- bixbyite Y2O3, S_i diffusion, q = -2: DFT-HSE06 (remark: In r2SCAN a form with the displaced host atom further from the guest, or the host further rearranged, lies up to 1.1 eV below the lowest compact form) 3D migration barrier 1.64 eV
- NdMoO4Br (space group P-1), O vacancy, site 2i at 0.18 0.51 0.46: DD-RSH-CAM (remark: 4f levels left out) charge-state transition level (2+/+) referenced to the VBM 1.69 eV, charge-state transition level (2+/+) under the CBM 2.61 eV
- BiAl2Se4 (space group P4/nnc), self-trapped hole (STH): r²SCAN+rVV10 E_trap 0.26 eV, Et − Ev 0.73 eV, lattice distortion energy 0.47 eV
- (0001) Ca5As3 surface (space group P6_3/mcm), outermost layer a half-occupied layer of Ca, subsurface Ca3As3: r²SCAN+rVV10 work function φ 1.9 eV
- (11-20) Zr6NiGa2 surface (space group P-62m), outermost layer Zr, subsurface 2 Zr: DFT-r2SCAN work function φ 3.6 eV
- AgAl3As2Te2 (space group P-4m2), F-for-Te substitution, under the most favorable growth conditions for the defect: r²SCAN+rVV10 with HSE06 band edges defect formation energy of the +1 charge state for EF at the valence band edge 1.31 eV, defect formation energy of the -1 charge state for EF at the valence band edge 2.26 eV
- In2(CN2)3 (space group R-3c), O-for-N substitution, at the chemical potentials of the host's decomposition phases: r²SCAN with HSE06 band edges (remark: further charges may be stable) defect formation energy of the +1 charge state for EF at the valence band edge -0.68 eV, defect formation energy of the -1 charge state for EF at the valence band edge 5.53 eV
- (001) double perovskite NaLa2IrO6 surface, outermost layer 1.5 O (out of 2 O), subsurface NaIr, from the bulk band edges: DFT-HSE06 electron affinity (EA) 3.7 eV
- (33-1) ZnBe2Se3 surface (space group Cc), outermost layer ZnBe2Se2, subsurface Se, from the bulk band edges: DFT-r2SCAN VBM depth below vacuum 6.1 eV
- monoclinic MnSb2S4 (space group C2/m), (10-2) surface, ending in Sb over S, S, S and S, from the bulk band edges: DFT-HSE06 VBM depth below vacuum 5.0 eV
- GaAl4P5 (space group Imm2), Ga on Al's site, site 4d at 0 0.4 0, in the growth that favours it most: r²SCAN with HSE06 band edges midgap formation energy 0.02 eV
- Fe4CoGa2 (space group R-3m), neutral Fe vacancy, Fe-rich growth conditions, 6c site at fractional coordinates (0, 0, 0.43): DFT-r2SCAN formation energy of the unrelaxed defect 1.08 eV, change in net magnetic moment -1.6 μ_B
- Mg3CdTe4 (space group P-4m2), In-for-Cd substitution: r²SCAN+rVV10 with HSE06 band edges number of unpaired electrons in the +1 charge state 0.00, number of unpaired electrons in the 0 charge state 1, number of unpaired electrons in the -1 charge state 0.00
- (100) HfZrO4 surface (space group Cmmm), outermost layer O, subsurface HfZrO2, from the bulk band edges: DFT-r2SCAN electron affinity (EA) 3.5 eV
- alpha-quartz GeO2 (space group P3121), N on O's site: PBE0 charge-state transition level (+/0) referenced to the VBM 1.81 eV, charge-state transition level (0/−) referenced to the VBM 3.91 eV
- Cs2LiAlP2 (space group Ibam): r²SCAN+rVV10 mean atomic volume 27 Å³/atom
- Ba2CrO5 (space group C2/m), (001) surface, ending in O over CrO: DFT-r2SCAN E_surf 0.3 J/m2
- (10-11) C40 MoSi2 surface, outermost layer a half-occupied layer of Si, subsurface Si, from the bulk band edges: DFT-HSE06 VBM depth below vacuum 4.4 eV
- heidornite (Na2Ca3B5O8(SO4)2(OH)2Cl), O vacancy, 8f (0.22, 0.03, 0.39): DFT-HSE06 (remark: further charges may be stable) charge-state transition level (2+/0) referenced to the VBM 2.84 eV, charge-state transition level (2+/0) under the CBM 4.67 eV
- (10-1) Sr2VO(PO4)2 surface (space group Cc), outermost layer 2 O, subsurface 2 O and Sr2VOP2, from the bulk band edges: r²SCAN+U VBM depth below vacuum 5.7 eV
- Ba2HfO4 (space group I4/mmm), interstitial H, in the growth that favours it most: r²SCAN with HSE06 band edges defect formation energy of the +1 charge state for EF at the valence band edge -1.59 eV, defect formation energy of the -1 charge state for EF at the valence band edge 4.88 eV
- (010) Fe2Ni surface (space group Cmcm), outermost layer FeNi, subsurface 2 Fe: DFT-r2SCAN outward displacement of the outermost Ni atoms relative to the slab centre -0.16 Å, outward displacement of the outermost Fe atoms relative to the slab centre 0.06 Å
- zircon-type ZrSiO4, W_i diffusion, q = +2, unpaired electrons: 2: DFT-r2SCAN (remark: If the spin changes on the way, to 0 unpaired electrons, the barrier in r2SCAN could be as low as 0.99 eV; If the spin changes on the way, to 0 unpaired electrons, the barrier in HSE06 could be as low as 1.05 eV) [0 0 1] migration barrier 1.16 eV, upper bound on the 3D migration barrier 3.51 eV
- Ni0.254Al0.746 (space group Fm-3m), chemically disordered alloy: DFT-r2SCAN ΔE_mix -237.3 meV/atom, alloy interaction parameter -1.252 eV per shared site, total spin moment per atom 0.00 μB per atom, density 4.20 g/cc, relative volume deviation from Vegard's law -3.8 %
- (01-12) Zr3Ru4In surface (space group R-3m), outermost layer a half-occupied layer of Zr, subsurface 2 Ru: DFT-r2SCAN outward displacement of the outermost Zr atoms relative to the slab centre -0.26 Å
- MgGa2GeN4 (space group I-42m), H in an interstitial position, under the most favorable growth conditions for the defect: r²SCAN with HSE06 band edges defect formation energy of the +1 charge state for EF at the valence band edge -0.40 eV, defect formation energy of the -1 charge state for EF at the valence band edge 5.52 eV
- Zn4SeS3 (space group P-43m), F-for-Se substitution: DD-RSH-CAM charge-state transition level (+/−) referenced to the VBM 2.87 eV, charge-state transition level (+/−) under the CBM 0.89 eV
- (101) EuMgPb surface (space group Pnma), outermost layer Pb, subsurface Eu: DFT-r2SCAN work function φ 3.1 eV
- LiNbO3-type ZnSnO3 (space group R3c), (0001) surface, ending in half a plane of Sn over 3 O: DFT-r2SCAN work function φ 7.3 eV
- BaAg2GeSe4 (space group I222), La on Ba's site, in the growth that favours it most: r²SCAN+rVV10 with HSE06 band edges defect formation energy of the +1 charge state for EF at the valence band edge 0.61 eV
- (101) zircon-type YbPO4 surface, outermost layer Yb, subsurface 2 O: DFT-r2SCAN outward displacement of the outermost Yb atoms relative to the slab centre -0.29 Å
- orthorhombic BaZn2As2, Li-for-Zn substitution, growth environment most conducive to this defect, lattice site 4c (0.1, 0.25, 0.05): r²SCAN with HSE06 band edges defect formation energy of the 0 charge state for EF at the valence band edge 0.04 eV, defect formation energy of the -1 charge state for EF at the valence band edge 0.05 eV